zinc monoxide (ZnO), +0.75% shear strain between [11-20] and [1-100] | LDA | direction-averaged hole mass mh (harmonic mean) 0.449 m0 | total energy per atom referenced to zero strain 0.084 meV per atom | shear stress τ 0.312 GPa; vs measured: unstrained ZnO (wurtzite, P63mc): hole mass = 0.59 m_e (single value)
BiFeO3 (P4mm), +3% uniaxial strain along [100] | r2SCAN+rVV10 | electron effective mass m* 0.34 m0
CdZn2Se2Te (P3m1, no. 156), on the lattice of MgZn2Se2Te | r2SCAN0 | calculated smallest valence-to-conduction band gap at the same k-point 1.768 eV
SrAg2S2 (I4/mmm, no. 139) | PBEsol (remark: doubtful) | direction-averaged hole mass mh (harmonic mean) 0.574 m0
SnHg2ZnTe4 (R3m) | PBEsol | formation energy -0.16 eV per atom
La2PtO4 (I4/mmm) | r2SCAN | ρ 8.398 g/cm3 | average nearest-neighbor distance 2.084 Å | cell parameter a 3.928 Å | cell parameter along the c axis 13.76 Å | Pt-site bond length averaged over the 4 nearest neighbours 1.964 Å
Nb4CrFeB4 (P4/m, no. 83) | LDA | density of electronic states g(E) within roughly 0.2 eV on either side of the Fermi level 0.446 states/eV per atom | spin polarization around the Fermi energy 36.97 % | max. atomic spin moment ms 1.474 μ_B
ScInGaCrO6 (R3, no. 146) | HSE06 | mean atomic volume 10.9 Å³ per atom
TlInS (C2/m, no. 12) | PET-MAD-S 1.6 (machine-learned potential) | mean atomic volume 28.1 Å³ per atom
BaSrFe2O6 (P4/mmm, no. 123), +6.75% shear strain between [001] and [100] | PBEsol+DMFT | calculated E_gap 0.00 eV
BeHg3S4 (P-43m, no. 215) | LDA | electron effective mass m* 0.07 m0
V6MnCo (Cmmm, no. 65), at 7.5 GPa | r2SCAN | longest V–neighbour distance in the first coordination sphere 2.928 Å | ΔV/V0 -3.112 %